DFT results

Formula; Symmetry; Case; Functional; Result
Nb12Bi3Sb; Fm-3; -; DFT (PBEsol); volume 18 Å^3/atom
Zr4Ta3Nb4VN4; I4mm, #107; -; SevenNet-l3i5 (machine-learned potential); volume 15 Å^3/atom
Pd-Au-Sn compound Pd8AuSn2; Immm, #71; (001) slab, film thickness 12.0 Å; r2SCAN meta-GGA; work function Φ 4.8 eV
BaMnPF; P4/nmm, #129; -; HSE06 hybrid DFT; "N(E) within ~0.4 eV of EF 0.249 states/eV per atom; spin polarisation near the Fermi level 25.79 %; maximum atom-resolved spin moment 3.475 μ_B"
barium copper phosphide (BaCu4P2); C2/m, #12; As substituting for P (As_P), 1 of 10 replaced; DFT (PBEsol); ΔE_sub 0.3 eV
lanthanum platinum phosphide (La3Pt3P2); Cmcm, #63; -; r2SCAN meta-GGA; N(E) within ~0.4 eV of EF 0.431 states/eV per atom
KLi2SbSe4; I-42m, #121; Br substituting for Se (Br_Se), 1 of 16 replaced; MS1; "total spin moment per cell 0.999 μ_B; maximum atom-resolved spin moment 0.175 μ_B"
calcium bismuth oxide (CaBi2O6); P-31m, #162; -; SCAN; me* 0.35 mₑ